{"formula": "H out-diffusion at the ferromagnetic Ni(100) surface", "case": "1.8 H atoms/nm², from its most stable site up to 2.15 Å deep to that on the surface", "xc": "rev-vdW-DF2", "remark": "this method missed its lab check", "overall barrier (without zero-point energy) [eV]": 0.32, "zero-point correction to the barrier [eV]": 0.03, "rate prefactor (300 °C) [s⁻¹]": 8e+12}
{"formula": "β-phase Si3N4(0001) at coverages of 6.0 NH2 nm⁻² and 6.0 NH nm⁻²", "case": "reaction N-H* + [Cu(iPr-amd)]2 → N-Cu2(iPr-amd)* + HiPr-amd (first ligand exchange; iPr-amd = N,N'-diisopropylacetamidinato), 1.50 nm² cell", "xc": "HSE06-D3(BJ)//r2SCAN+rVV10", "remark": "r2SCAN+rVV10 missed its lab check on barriers", "overall barrier (largest rise from any state to a later one, desorption included) [eV]": 1.64}